With HSE06 hybrid DFT, we obtain for Se(O) (site 1 of 2) in Rh2O3(II)-type Fe2O3 (1 out of 24) (remark: doubtful: the cells may be in different spin or electronic states, so their differences needn't come from the stated change) a calculated maximum gap around the Fermi energy of 1.254 eV and a calculated HOMO-LUMO gap of 1.254 eV. In experiments on undoped Fe2O3 (R-3c), the band gap is 2.3 eV.

Calculations on Cu(Rh) in SnRh (#164) (1 out of 18) with r2SCAN meta-GGA yield an energy of substitution of 0.84 eV.

Calculations on a (010)-oriented ZnHgBeTe3 surface (#44) (thickness t = 8.5 Å) with DFT-LDA (remark: doubtful: it includes the strain energy of another functional's geometry) yield a surface energy σ of 0.45 J/m2.

Calculations on a (110)-oriented Bi2Ba4S surface (#12) (thickness t = 8.9 Å) with DFT (PBEsol) yield a calculated band-gap energy of 0.69 eV.

With SevenNet-l3i5 (machine-learned potential), we obtain for Y(Nb) (site 3 of 3) in Nb5Si3 (#69) (1 out of 20) an energy of substitution of 0.21 eV.

With PET-OMat-S (machine-learned potential), we obtain for SnFe3Hf2 (#194) an elastic stiffness constant C44 of 38.88 GPa, a Poisson's ratio νH in the Hill approximation of 0.288, a longitudinal acoustic velocity (polycrystalline average) of 4.324 km s⁻¹, a transverse acoustic velocity vT in polycrystalline form of 2.358 km s⁻¹ and an elastic-constant Debye temperature TD of 312.5 K.

Calculations on In(Cd) in CdSrRb2As2 (#115) (1 out of 4) with r2SCAN meta-GGA yield an a-axis lattice constant of 4.996 angstrom, a c of 8.227 angstrom, an average bond length at the dopant site (4 nearest neighbors) of 2.992 angstrom and a volumetric strain based on volume per atom of 1.657 %.

Calculations on a nanosheet of SnTiZrS6 with HSEsol yield a valence band maximum below the vacuum level of 7.12 eV.

With DFT-LDA, we obtain for Fe(Ga) in GaV2C (#194) (1 out of 8) an electronic density of states near the Fermi level (within about 0.4 eV) of 0.595 states/eV per atom, a degree of spin polarisation around EF of -1.16 %, a total spin magnetic moment of the cell of 1.963 Bohr magnetons and a max. atomic spin moment ms of 2.284 Bohr magnetons.

With r2SCAN meta-GGA, we obtain for Sb(Au) in Au (#229) (1 out of 32) an electronic density of states near the Fermi level (within about 0.4 eV) of 0.288 states/eV per atom.

With r2SCAN meta-GGA, we obtain for Ta(Nb) (next to 2 Mo, 4 Nb and 2 W) in Mo4WNb2 (#42) (dopant: Ta, 12.5%) an a-axis lattice constant of 3.189 angstrom, a unit-cell edge length b of 4.524 angstrom, a c of 31.57 angstrom, an average bond length at the dopant site (8 nearest neighbors) of 2.787 angstrom and a volumetric strain based on volume per atom of 0.077 %.

Calculations on a (11-20)-oriented InCu2IrSc4 surface (#166) (thickness t = 4.6 Å) with HSE06 hybrid DFT yield an electronic density of states near the Fermi level (within about 0.2 eV) of 0.578 states/eV per atom.